Within r2SCAN meta-GGA, Rb2PdF4 (P4/mmm) (at 300 K) is found to have a κ<sub>lat</sub> of 1.0 W/m-K, an isotopically pure κ<sub>ph</sub> of 1.0 W/m-K, a lattice thermal conductivity of a polycrystal with 100 nm grains of 0.86 W/m-K, a phonon thermal diffusivity D<sub>ph</sub> of 0.58 mm²/s, a constant-volume heat capacity of 1.78 MJ/(m³ K) and a C<sub>v</sub>-weighted anharmonic phonon linewidth as % of frequency of 7.3. Within r2SCAN meta-GGA, ZnAlCr<sub>4</sub>S<sub>8</sub> (F-43m, #216) (T = 300 K) (remark: metallic, and in good metals electrons carry most of the heat; the lattice part leaves out scattering by electrons, so may be too high) is found to have a κ<sub>lat</sub> of 13 W/m-K, an isotopically pure κ<sub>ph</sub> of 13 W/m-K, a lattice thermal conductivity of a polycrystal with 100 nm grains of 5.7 W/m-K, a phonon thermal diffusivity D<sub>ph</sub> of 6.4 mm²/s, a constant-volume heat capacity of 2.03 MJ/(m³ K) and a C<sub>v</sub>-weighted anharmonic phonon linewidth as % of frequency of 0.73. Within r2SCAN meta-GGA, delafossite CuRhO2 (R-3m) (at 300 K) is found to have a κ<sub>lat</sub> of 81 W/m-K, an isotopically pure κ<sub>ph</sub> of 84 W/m-K, a lattice thermal conductivity of a polycrystal with 100 nm grains of 34 W/m-K, a phonon thermal diffusivity D<sub>ph</sub> of 31 mm²/s, a constant-volume heat capacity of 2.65 MJ/(m³ K) and a C<sub>v</sub>-weighted anharmonic phonon linewidth as % of frequency of 0.57. IrSbS4 (C2/m) (at 300 K) was studied in r2SCAN+rVV10, where its κ<sub>lat</sub> equals 30 W/m-K, its isotopically pure κ<sub>ph</sub> equals 30 W/m-K, its lattice thermal conductivity of a polycrystal with 100 nm grains equals 14 W/m-K, its phonon thermal diffusivity D<sub>ph</sub> equals 17 mm²/s, its constant-volume heat capacity equals 1.76 MJ/(m³ K) and its C<sub>v</sub>-weighted anharmonic phonon linewidth as % of frequency equals 0.54. Within r2SCAN+rVV10, K<sub>2</sub>CoSe<sub>2</sub> (Ibam, #72) (T = 300 K) is found to have a κ<sub>lat</sub> of 1.3 W/m-K, an isotopically pure κ<sub>ph</sub> of 1.3 W/m-K, a lattice thermal conductivity of a polycrystal with 100 nm grains of 1.0 W/m-K, a phonon thermal diffusivity D<sub>ph</sub> of 0.94 mm²/s, a constant-volume heat capacity of 1.42 MJ/(m³ K) and a C<sub>v</sub>-weighted anharmonic phonon linewidth as % of frequency of 2.8. Ca4Al2Si2O11 (C2) (at 600 K) was studied in r2SCAN meta-GGA, where its κ<sub>lat</sub> equals 2.4 W/m-K, its isotopically pure κ<sub>ph</sub> equals 2.4 W/m-K, its lattice thermal conductivity of a polycrystal with 100 nm grains equals 2.3 W/m-K, its phonon thermal diffusivity D<sub>ph</sub> equals 0.70 mm²/s, its constant-volume heat capacity equals 3.45 MJ/(m³ K) and its C<sub>v</sub>-weighted anharmonic phonon linewidth as % of frequency equals 6.3. Within r2SCAN+rVV10, BaAgScSe<sub>3</sub> (Cmcm, #63) (T = 300 K) is found to have an a-axis phonon thermal conductivity κ<sub>ph</sub> of 1.9 W/m-K, a lattice thermal conductivity κ<sub>l</sub> in the b direction of 1.1 W/m-K and a lattice part of the thermal conductivity along c of 1.3 W/m-K. Within r2SCAN meta-GGA, Ca6ZrS8 (Fm-3m) (at 600 K) is found to have a κ<sub>lat</sub> of 3.0 W/m-K, an isotopically pure κ<sub>ph</sub> of 3.0 W/m-K, a lattice thermal conductivity of a polycrystal with 100 nm grains of 2.3 W/m-K, a phonon thermal diffusivity D<sub>ph</sub> of 1.8 mm²/s, a constant-volume heat capacity of 1.68 MJ/(m³ K) and a C<sub>v</sub>-weighted anharmonic phonon linewidth as % of frequency of 2.4. tetragonal As₂LaO₂YZn₂ (P4mm) (300 K) was studied in r2SCAN meta-GGA, where its a-axis phonon thermal conductivity κ<sub>ph</sub> equals 6.2 W/m-K, its lattice thermal conductivity κ<sub>l</sub> in the b direction equals 6.2 W/m-K and its lattice part of the thermal conductivity along c equals 2.2 W/m-K. MnRhTiSe<sub>4</sub> (Cm, #8) (T = 300 K) was studied in r2SCAN meta-GGA (remark: metallic, and in good metals electrons carry most of the heat; the lattice part leaves out scattering by electrons, so may be too high), where its κ<sub>lat</sub> equals 1.5 W/m-K, its isotopically pure κ<sub>ph</sub> equals 1.5 W/m-K, its lattice thermal conductivity of a polycrystal with 100 nm grains equals 1.3 W/m-K, its phonon thermal diffusivity D<sub>ph</sub> equals 0.76 mm²/s, its constant-volume heat capacity equals 1.99 MJ/(m³ K) and its C<sub>v</sub>-weighted anharmonic phonon linewidth as % of frequency equals 3.2. Within r2SCAN meta-GGA, Sr<sub>5</sub>Si<sub>2</sub>N<sub>6</sub> (C2/c, #15) (T = 300 K) is found to have an a-axis phonon thermal conductivity κ<sub>ph</sub> of 1.9 W/m-K, a lattice thermal conductivity κ<sub>l</sub> in the b direction of 1.5 W/m-K and a lattice part of the thermal conductivity along c of 1.5 W/m-K. Within r2SCAN meta-GGA, Zr<sub>2</sub>FePtBi<sub>2</sub> (I-42d, #122) (T = 600 K) is found to have an a-axis phonon thermal conductivity κ<sub>ph</sub> of 3.5 W/m-K, a lattice thermal conductivity κ<sub>l</sub> in the b direction of 3.5 W/m-K and a lattice part of the thermal conductivity along c of 3.2 W/m-K. Within r2SCAN+U, MgFeRhO<sub>4</sub> (P4<sub>1</sub>22, #91) (T = 300 K) is found to have an a-axis phonon thermal conductivity κ<sub>ph</sub> of 24 W/m-K, a lattice thermal conductivity κ<sub>l</sub> in the b direction of 24 W/m-K and a lattice part of the thermal conductivity along c of 26 W/m-K. Within r2SCAN+rVV10, Sr<sub>3</sub>AlP<sub>3</sub> (Cmce, #64) (T = 600 K) is found to have a κ<sub>lat</sub> of 1.4 W/m-K, an isotopically pure κ<sub>ph</sub> of 1.4 W/m-K, a lattice thermal conductivity of a polycrystal with 100 nm grains of 1.0 W/m-K, a phonon thermal diffusivity D<sub>ph</sub> of 0.88 mm²/s, a constant-volume heat capacity of 1.53 MJ/(m³ K) and a C<sub>v</sub>-weighted anharmonic phonon linewidth as % of frequency of 4.5. Within r2SCAN meta-GGA, ferroelectric RDP (rubidium dihydrogen orthophosphate) (T = 300 K) is found to have an a-axis phonon thermal conductivity κ<sub>ph</sub> of 1.9 W/m-K, a lattice thermal conductivity κ<sub>l</sub> in the b direction of 1.6 W/m-K and a lattice part of the thermal conductivity along c of 1.5 W/m-K. Ba<sub>2</sub>Y(CO<sub>3</sub>)<sub>2</sub>F<sub>3</sub> (Pbcn, #60) (T = 300 K) was studied in r2SCAN meta-GGA, where its κ<sub>lat</sub> equals 1.6 W/m-K, its isotopically pure κ<sub>ph</sub> equals 1.7 W/m-K, its lattice thermal conductivity of a polycrystal with 100 nm grains equals 1.4 W/m-K, its phonon thermal diffusivity D<sub>ph</sub> equals 0.76 mm²/s, its constant-volume heat capacity equals 2.15 MJ/(m³ K) and its C<sub>v</sub>-weighted anharmonic phonon linewidth as % of frequency equals 3.1.